Calculated properties

## intermetallic LaMg3Rh(10-1) surface (P2_1/m), terminated by La over 2 Mg
r²SCAN results
γ_surf: 0.8 J/m^2

## GaVO4 (C2/m), (20-1) surface, ending in O over V and O, from the bulk band edges
HSE results
ionization potential: 7.5 eV

## ScNiAl2 (Cmcm), (021) surface, ending in Sc over Al
r²SCAN results
isotropic part of the surface stress tensor (positive for tension): 1.2 N/m

## Ag0.746Au0.254 (Fm-3m), substitutionally disordered alloy
r²SCAN results
mixing energy: -45.0 meV atom⁻¹
regular solution parameter Ω: -0.238 eV per shared site
density: 12.5 g/cc
departure of the cell volume from Vegard's law (positive if larger): -0.1 %